Formula; Case; Functional; Remark; Surface-normal component of the infrared intensity per cell [km/mol]
otherwise H-passivated (110) surface of Si; band of the Ge-H stretch of GeH bonded to Ge and two Si (one mode per cell) at the reacting site after the step AsH3(g) → AsH2* + H* (at two bonded surface atoms (bare Ge and bare Ge)), supercell cross-section 1.3 nm²; rev-vdW-DF2; "not checked against measurements; the product may have lower forms"; 10
(101) surface of α-cristobalite SiO2 with 4.9 Q³ silanols/nm²; band of the umbrella of CH3 bonded to N (6 modes per cell) at the reacting site after the step Ge-O-H* + Hf(NMe2)4 → Ge-O-Hf(NMe2)3* + HNMe2 (earlier: GeCl4 binds at O-H and loses Cl as HCl, then H2O replaces the grafted group's Cl with OH, releasing HCl (three times)), supercell cross-section 1.6 nm²; rev-vdW-DF2; "not checked against measurements; the product may have lower forms"; 1.1